Crystal	Symmetry	Case	experimental value	Functional	Remark	Formation energy [eV/atom]
WMoIrAg	Pmma	-	-	HSE06	doubtful: it includes the strain energy of another functional's geometry	0.21
Mg2MnI4Br2	C2/m	-	-	r²SCAN+rVV10	-	-1.49
BaUO4 (barium uranium oxide)	Pbcm	-	formation enthalpy -1988.2 kJ/mol (298 K)	PBEsol	-	-3.23
Sr4Zn2SbP3	Cm	-	-	r2SCAN	-	-1.06
intermetallic Ti6AlSn	P-3m1	-	-	r²SCAN+rVV10	doubtful: it includes the strain energy of another functional's geometry	-0.32
Ni4Bi2Sb2AsP3	P1	-	-	HSE06	doubtful: it includes the strain energy of another functional's geometry	-0.18
Mg2Cd4S2Te3Se	C2	-	-	r2SCAN	-	-0.73
intermetallic Mn3Fe3Co	R3m	-	-	PBEsol	not the ground state	0.03
Mo2AsS2	P21/m	-	-	MS-PBEl	doubtful: it includes the strain energy of another functional's geometry	-0.52
MnAu4Ag	P4/mmm	-	-	SCAN+rVV10	not the ground state; doubtful: it includes the strain energy of another functional's geometry	-0.19
intermetallic MoWPd2Pt2	Pmm2	-	-	mBEEF	doubtful: it includes the strain energy of another functional's geometry	-0.28
Y3PdIn2Al3	P-62m	-	-	PET-OMat-S (machine-learned potential)	-	-0.63
Ti4TaNb3Te4 (titanium tantalum niobium telluride)	I4mm	-	-	MACE-MPA-0 (machine-learned potential)	doubtful: it includes the strain energy of another functional's geometry	-0.45
NiMoB	P4/nbm	-	-	PET-OMat-S (machine-learned potential)	-	-0.22
NaRaIrH6 (sodium radium iridium hydride)	F-43m	-	-	r²SCAN+rVV10+SOC	-	-0.57
Sc2Bi2Sb2Te9	Cm	sheet, 1 layer	-	MACE-MPA-0+D3(BJ) (machine-learned potential)	-	-0.44
TiVN	P3m1	-	-	optB86b-vdW	doubtful: it includes the strain energy of another functional's geometry	-1.26
Pd2Pt3Te	C2/m	-	-	vdW-DF3-opt2	-	-0.06
NbSn3S8 (niobium tin sulfide)	C2/m	sheet, 1-layer slab	-	rVV10	-	-0.54
intermetallic RuBiPb	Fdd2	-	-	PBEsol	-	0.25
C2SiGe5	Pm	-	-	r²SCAN+rVV10	doubtful: it includes the strain energy of another functional's geometry	0.37
YPo	Fm-3m	-	-	r2SCAN	-	-1.14
In2Ga6AsPBi6	Imm2	-	-	TM	doubtful: it includes the strain energy of another functional's geometry	0.06
AcScTeO6	P312	-	-	PBEsol	-	-2.57